First-principles data

1. NpCl₄F (space group I4/m, No. 87): r²SCAN+rVV10 conduction-band density-of-states effective mass 17 m₀, 300 K effective density of conduction-band states N_C 1.8e+21 cm^-3, ΔE to next CB (same spin) 0.12 eV, effective mass of holes 31 m₀, DOS effective mass m*_DOS (holes) 17 m₀, valence band effective density of states N_v at 300 K 1.7e+21 cm^-3
2. TbHICl (space group R3m, No. 160): r²SCAN+rVV10 conduction-band density-of-states effective mass 5.2 m₀, 300 K effective density of conduction-band states N_C 3e+20 cm^-3, spacing of the two lowest CBs 0.26 eV, effective mass of holes 1.7 m₀, DOS effective mass m*_DOS (holes) 3.9 m₀, valence band effective density of states N_v at 300 K 1.9e+20 cm^-3
3. Ba2CaSb2 (space group P21/c): r²SCAN+rVV10 conduction-band density-of-states effective mass 1.7 m₀, 300 K effective density of conduction-band states N_C 5.7e+19 cm^-3, spacing of the two lowest CBs 0.00 eV, effective mass of holes 2.7 m₀, DOS effective mass m*_DOS (holes) 5.7 m₀, valence band effective density of states N_v at 300 K 3.4e+20 cm^-3
4. NaLi₂YBi₂ (space group P3̄m1, No. 164): r²SCAN conduction-band density-of-states effective mass 1.7 m₀, 300 K effective density of conduction-band states N_C 5.4e+19 cm^-3, spacing of the two lowest CBs 1.39 eV, effective mass of holes 0.18 m₀, DOS effective mass m*_DOS (holes) 0.33 m₀, valence band effective density of states N_v at 300 K 4.7e+18 cm^-3
5. KTlMnBr₄ (space group P2₁/m, No. 11): r²SCAN+U+rVV10 conduction-band density-of-states effective mass 0.99 m₀, 300 K effective density of conduction-band states N_C 2.5e+19 cm^-3, ΔE to next CB (same spin) 0.17 eV, effective mass of holes 11 m₀, DOS effective mass m*_DOS (holes) 11 m₀, valence band effective density of states N_v at 300 K 8.7e+20 cm^-3
6. CeTh₄O₁₀ (space group R3̄m, No. 166): r²SCAN conduction-band density-of-states effective mass 16 m₀, 300 K effective density of conduction-band states N_C 1.6e+21 cm^-3, spacing of the two lowest CBs 0.01 eV, effective mass of holes 1.5 m₀, DOS effective mass m*_DOS (holes) 7.0 m₀, valence band effective density of states N_v at 300 K 4.6e+20 cm^-3
7. Ca2YAgSe4 (space group P2/m): r²SCAN+rVV10 conduction-band density-of-states effective mass 0.93 m₀, 300 K effective density of conduction-band states N_C 2.2e+19 cm^-3, spacing of the two lowest CBs 1.47 eV, effective mass of holes 0.68 m₀, DOS effective mass m*_DOS (holes) 1.1 m₀, valence band effective density of states N_v at 300 K 2.7e+19 cm^-3
8. PbAu₂F₈ (space group I422, No. 97): r²SCAN conduction-band density-of-states effective mass 3.4 m₀, 300 K effective density of conduction-band states N_C 1.5e+20 cm^-3, spacing of the two lowest CBs 0.00 eV, effective mass of holes 2.4 m₀, DOS effective mass m*_DOS (holes) 3.2 m₀, valence band effective density of states N_v at 300 K 1.5e+20 cm^-3
9. KTlCaCl₆ (space group P3̄1c, No. 163): r²SCAN+rVV10 conduction-band density-of-states effective mass 1.7 m₀, 300 K effective density of conduction-band states N_C 5.3e+19 cm^-3, spacing of the two lowest CBs 0.00 eV, effective mass of holes 14 m₀, DOS effective mass m*_DOS (holes) 21 m₀, valence band effective density of states N_v at 300 K 2.4e+21 cm^-3
10. RbAu4TlP2 (space group I-4): r²SCAN+rVV10 conduction-band density-of-states effective mass 1.6 m₀, 300 K effective density of conduction-band states N_C 4.9e+19 cm^-3, spacing of the two lowest CBs 0.68 eV, effective mass of holes 1.2 m₀, DOS effective mass m*_DOS (holes) 4.5 m₀, valence band effective density of states N_v at 300 K 2.4e+20 cm^-3
11. LiBa₃RuIrO₉ (space group P6₃mc, No. 186): r²SCAN conduction-band density-of-states effective mass 3.2 m₀, 300 K effective density of conduction-band states N_C 1.4e+20 cm^-3, ΔE to next CB (same spin) 0.00 eV, spin splitting between the conduction band edges 0.78 eV, effective mass of holes 3.6 m₀, DOS effective mass m*_DOS (holes) 4.5 m₀
12. RbSc₅Se₈ (space group C2/m, No. 12): r²SCAN+rVV10 conduction-band density-of-states effective mass 2.3 m₀, 300 K effective density of conduction-band states N_C 8.8e+19 cm^-3, spacing of the two lowest CBs 0.24 eV, effective mass of holes 0.59 m₀, DOS effective mass m*_DOS (holes) 0.95 m₀, valence band effective density of states N_v at 300 K 2.3e+19 cm^-3
13. (H₃O)₂ZrF₆ (space group C2/c, No. 15): r²SCAN+rVV10 conduction-band density-of-states effective mass 29 m₀, 300 K effective density of conduction-band states N_C 3.9e+21 cm^-3, spacing of the two lowest CBs 0.00 eV, effective mass of holes 19 m₀, DOS effective mass m*_DOS (holes) 25 m₀, valence band effective density of states N_v at 300 K 3.2e+21 cm^-3
14. In₃UI₂Cl₆ (space group C2/m, No. 12): r²SCAN+U conduction-band density-of-states effective mass 1.9 m₀, 300 K effective density of conduction-band states N_C 6.6e+19 cm^-3, ΔE to next CB (same spin) 0.26 eV, DOS effective mass m*_DOS (holes) 17 m₀, valence band effective density of states N_v at 300 K 1.8e+21 cm^-3, energy offset ΔE to the next same-spin valence band 0.00 eV
15. Ra₂Ca₂Bi₂O (space group I4/mmm, No. 139): r²SCAN+rVV10 conduction-band density-of-states effective mass 0.28 m₀, 300 K effective density of conduction-band states N_C 3.8e+18 cm^-3, spacing of the two lowest CBs 0.90 eV, effective mass of holes 0.27 m₀, DOS effective mass m*_DOS (holes) 0.69 m₀, valence band effective density of states N_v at 300 K 1.4e+19 cm^-3
16. Cs₂NaTiF₆ (space group C2/m, No. 12): r²SCAN+U conduction-band density-of-states effective mass 14 m₀, 300 K effective density of conduction-band states N_C 1.3e+21 cm^-3, ΔE to next CB (same spin) 0.00 eV, spin splitting between the conduction band edges 0.65 eV, DOS effective mass m*_DOS (holes) 12 m₀, valence band effective density of states N_v at 300 K 1.1e+21 cm^-3
17. Cs₄HBrCl₂ (space group P2/m, No. 10): r²SCAN+rVV10 conduction-band density-of-states effective mass 1.0 m₀, 300 K effective density of conduction-band states N_C 2.5e+19 cm^-3, spacing of the two lowest CBs 0.00 eV, effective mass of holes 13 m₀, DOS effective mass m*_DOS (holes) 10 m₀, valence band effective density of states N_v at 300 K 8e+20 cm^-3
18. ZnIn₂Te₂Se₂ (space group C2, No. 5): r²SCAN+rVV10 conduction-band density-of-states effective mass 0.15 m₀, 300 K effective density of conduction-band states N_C 1.5e+18 cm^-3, spacing of the two lowest CBs 0.88 eV, effective mass of holes 0.34 m₀, DOS effective mass m*_DOS (holes) 0.79 m₀, valence band effective density of states N_v at 300 K 1.8e+19 cm^-3
19. Mg₂Cd₃TeS₄ (space group I4̄m2, No. 119): r²SCAN+rVV10 conduction-band density-of-states effective mass 0.19 m₀, 300 K effective density of conduction-band states N_C 2.1e+18 cm^-3, spacing of the two lowest CBs 1.55 eV, effective mass of holes 0.58 m₀, DOS effective mass m*_DOS (holes) 3.6 m₀, valence band effective density of states N_v at 300 K 1.7e+20 cm^-3
20. Y₂Ag₃ScTe₆ (space group C2/m, No. 12): r²SCAN+rVV10 conduction-band density-of-states effective mass 1.3 m₀, 300 K effective density of conduction-band states N_C 3.8e+19 cm^-3, spacing of the two lowest CBs 0.25 eV, effective mass of holes 0.30 m₀, DOS effective mass m*_DOS (holes) 0.45 m₀, valence band effective density of states N_v at 300 K 7.5e+18 cm^-3
21. Rb₂TlAlF₆ (space group Fm3̄m, No. 225): r²SCAN conduction-band density-of-states effective mass 4.8 m₀, 300 K effective density of conduction-band states N_C 2.7e+20 cm^-3, spacing of the two lowest CBs 0.63 eV, effective mass of holes 4.3 m₀, DOS effective mass m*_DOS (holes) 15 m₀, valence band effective density of states N_v at 300 K 1.4e+21 cm^-3
22. Sr2ZnMoO6 (space group I4/m): r²SCAN conduction-band density-of-states effective mass 3.6 m₀, 300 K effective density of conduction-band states N_C 1.7e+20 cm^-3, spacing of the two lowest CBs 0.45 eV, effective mass of holes 1.1 m₀, DOS effective mass m*_DOS (holes) 6.2 m₀, valence band effective density of states N_v at 300 K 3.8e+20 cm^-3
23. K₂Te₄O₉ (space group P2₁/c, No. 14): r²SCAN conduction-band density-of-states effective mass 2.8 m₀, 300 K effective density of conduction-band states N_C 1.2e+20 cm^-3, spacing of the two lowest CBs 0.00 eV, effective mass of holes 3.5 m₀, DOS effective mass m*_DOS (holes) 4.2 m₀, valence band effective density of states N_v at 300 K 2.2e+20 cm^-3
24. CuMg₉O₁₀ (space group C2/m, No. 12): r²SCAN conduction-band density-of-states effective mass 12 m₀, 300 K effective density of conduction-band states N_C 1.1e+21 cm^-3, ΔE to next CB (same spin) 3.05 eV, effective mass of holes 8.4 m₀, DOS effective mass m*_DOS (holes) 8.6 m₀, valence band effective density of states N_v at 300 K 6.3e+20 cm^-3
25. Cs₃AuSi₄ (space group Pmmn, No. 59): r²SCAN conduction-band density-of-states effective mass 1.2 m₀, 300 K effective density of conduction-band states N_C 3.2e+19 cm^-3, spacing of the two lowest CBs 0.00 eV, effective mass of holes 0.54 m₀, DOS effective mass m*_DOS (holes) 2.4 m₀, valence band effective density of states N_v at 300 K 9.4e+19 cm^-3
26. Fr₂Na₃Br₅ (space group C2/m, No. 12): r²SCAN+rVV10 conduction-band density-of-states effective mass 0.33 m₀, 300 K effective density of conduction-band states N_C 4.8e+18 cm^-3, spacing of the two lowest CBs 1.42 eV, effective mass of holes 3.5 m₀, DOS effective mass m*_DOS (holes) 6.1 m₀, valence band effective density of states N_v at 300 K 3.8e+20 cm^-3
27. Tl₅PS₄F₂ (space group Amm2, No. 38): r²SCAN+rVV10 conduction-band density-of-states effective mass 0.58 m₀, 300 K effective density of conduction-band states N_C 1.1e+19 cm^-3, spacing of the two lowest CBs 0.71 eV, effective mass of holes 1.1 m₀, DOS effective mass m*_DOS (holes) 1.6 m₀, valence band effective density of states N_v at 300 K 5.2e+19 cm^-3
28. C₆H₁₄Cl₅MoN₂O₂ (space group P1̄, No. 2): r²SCAN+rVV10 conduction-band density-of-states effective mass 19 m₀, 300 K effective density of conduction-band states N_C 2.1e+21 cm^-3, ΔE to next CB (same spin) 0.11 eV, DOS effective mass m*_DOS (holes) 21 m₀, valence band effective density of states N_v at 300 K 2.4e+21 cm^-3, energy offset ΔE to the next same-spin valence band 1.20 eV
29. BaEuAl4O8 (space group Imm2): r²SCAN conduction-band density-of-states effective mass 0.35 m₀, 300 K effective density of conduction-band states N_C 5.1e+18 cm^-3, ΔE to next CB (same spin) 1.85 eV, spin splitting between the conduction band edges 0.04 eV, energy offset ΔE to the next same-spin valence band 0.00 eV
30. Sr2Mg2As3 (space group C2/m): r²SCAN+rVV10 conduction-band density-of-states effective mass 1.1 m₀, 300 K effective density of conduction-band states N_C 3e+19 cm^-3, spacing of the two lowest CBs 0.59 eV, effective mass of holes 0.58 m₀, DOS effective mass m*_DOS (holes) 1.0 m₀, valence band effective density of states N_v at 300 K 2.6e+19 cm^-3
31. Bi₂AuF₁₂ (space group P1̄, No. 2): r²SCAN+rVV10 conduction-band density-of-states effective mass 0.96 m₀, 300 K effective density of conduction-band states N_C 2.4e+19 cm^-3, ΔE to next CB (same spin) 0.22 eV, effective mass of holes 45 m₀, DOS effective mass m*_DOS (holes) 17 m₀, valence band effective density of states N_v at 300 K 1.8e+21 cm^-3
32. Na₂BaOS (space group Cmcm, No. 63): r²SCAN conduction-band density-of-states effective mass 0.44 m₀, 300 K effective density of conduction-band states N_C 7.4e+18 cm^-3, spacing of the two lowest CBs 0.58 eV, effective mass of holes 1.2 m₀, DOS effective mass m*_DOS (holes) 4.3 m₀, valence band effective density of states N_v at 300 K 2.2e+20 cm^-3